Simulation summary

Calculations on Rh2O3 [R-3c, #167] with r2SCAN yield a hole polaron mass of 3.4 m_e.
Calculations on ordered BaTe0.8Se0.2 [Immm, #71] with r2SCAN+rVV10 and r2SCAN yield a hole polaron mass of 0.95 m_e.
With r2SCAN+rVV10 and r2SCAN, we obtain for ZnGaAlTe2Se2 [P1, #1] a hole polaron mass of 0.54 m_e.
Calculations on Pr2ThS5 [Pnma] with r2SCAN yield a hole polaron mass of 1.2 m_e.